- Gd₂Si₂O₇ in Pnma, No. 62: r²SCAN density 5.51 g/cm³, energy above competing phases -22 meV/atom, cohesive energy 6.83 eV/atom [measured: Gd2Si2O7 (orthorhombic, type E, Pna21): density = 5.47 g/cm³]
- TiRh3 in Pm-3m: r²SCAN density 10.62 g/cm³, energy above competing phases -58 meV/atom, cohesive energy 5.92 eV/atom, states at Fermi level 0.83 per eV per atom [measured: density = 10.51 g/cm³]
- Ba₃Al₂N₄ in Pnna, No. 52: r2SCAN+rVV10 density 5.51 g/cm³, energy above competing phases -55 meV/atom, cohesive energy 4.90 eV/atom [measured: density = 5.457 g/cm³ (orthorhombic, single crystal, calculated from lattice parameters)]
- Na2Zn3F8 in C2/m: r²SCAN density 3.91 g/cm³, energy above competing phases 20 meV/atom, cohesive energy 3.75 eV/atom
- Hf5Zn3 in P4/mmm: r²SCAN density 11.86 g/cm³, energy above competing phases 2 meV/atom, cohesive energy 4.74 eV/atom, states at Fermi level 0.58 per eV per atom
- MoSb₇As₂₄Te₄₈ in Cm, No. 8: r2SCAN+rVV10 density 5.92 g/cm³, energy above competing phases 34 meV/atom, cohesive energy 2.75 eV/atom
- NbSe2 in Pmmn: r2SCAN+rVV10 density 6.28 g/cm³, energy above competing phases 17 meV/atom, cohesive energy 5.05 eV/atom, states at Fermi level 0.33 per eV per atom [measured: NbSe2 (hexagonal, P63/mmc): density = 6.3 g/cm³ (298 K)]
- RhAsS in P2₁3, No. 198: r2SCAN+rVV10 density 7.18 g/cm³, cohesive energy 4.75 eV/atom [measured: RhAsS (pyrite type, Pa-3): density = 7.22 g/cm³ (298 K, X-ray density)]
- GdPb in P4/mmm, No. 123: r²SCAN density 10.67 g/cm³, energy above competing phases 16 meV/atom, cohesive energy 4.06 eV/atom, states at Fermi level 0.43 per eV per atom
- Ba₄SbCl₅ in Pmn2₁, No. 31: r²SCAN density 4.16 g/cm³, energy above competing phases 73 meV/atom, cohesive energy 4.20 eV/atom
- Ti₃Cu₄ in I4/mmm, No. 139: GGA-PBEsol density 7.02 g/cm³, energy above competing phases -2 meV/atom, states at Fermi level 0.50 per eV per atom
- Ca₅Ti₂N₆ in C2/c, No. 15: r²SCAN density 3.04 g/cm³, energy above competing phases 71 meV/atom, cohesive energy 5.10 eV/atom
- Mg₃ZnTe₄ in I-42m, No. 121: r²SCAN density 4.14 g/cm³, energy above competing phases 12 meV/atom, cohesive energy 2.88 eV/atom
- AuTh₄Se₃ in I4/mmm, No. 139: r2SCAN+rVV10 density 10.58 g/cm³, energy above competing phases -10 meV/atom, cohesive energy 6.18 eV/atom, states at Fermi level 0.63 per eV per atom
- Gd₃Ni₆Sn₂ in Im-3m, No. 229: r²SCAN density 9.23 g/cm³, energy above competing phases 77 meV/atom, cohesive energy 4.64 eV/atom, states at Fermi level 0.71 per eV per atom
- In₃GaSnSb₂Te in Cm, No. 8: r2SCAN+rVV10 density 5.59 g/cm³, energy above competing phases 22 meV/atom, cohesive energy 3.01 eV/atom
- Pt₂HfGe in Cmcm, No. 63: r²SCAN density 15.99 g/cm³, energy above competing phases 100 meV/atom, cohesive energy 6.30 eV/atom, states at Fermi level 0.42 per eV per atom
- GeVO₄ in I4₁md, No. 109: r2SCAN+U density 5.43 g/cm³, energy above competing phases -1 meV/atom
- AgBe₇Sn₈As₁₆ in I-4, No. 82: r2SCANh density 5.32 g/cm³, energy above competing phases 30 meV/atom
- Ta10Si6N in Pmma, no spin: r²SCAN density 12.93 g/cm³, cohesive energy 7.27 eV/atom, states at Fermi level 0.473 per eV per atom
- NbCu₄Sn in F-43m, No. 216, nonmagnetic calculation: r²SCAN density 9.17 g/cm³, cohesive energy 4.05 eV/atom, states at Fermi level 1.056 per eV per atom
- La5Ru2 in C2/c: r²SCAN density 7.06 g/cm³, energy above competing phases 6 meV/atom, cohesive energy 4.89 eV/atom, states at Fermi level 0.95 per eV per atom
- AgCuCdSiSe4 in I-4: r²SCAN density 5.45 g/cm³, energy above competing phases 11 meV/atom, cohesive energy 3.28 eV/atom
- TaCd₈Zn₇Si₁₆P₃₂ in I-4, No. 82: r2SCANh density 3.84 g/cm³, energy above competing phases 63 meV/atom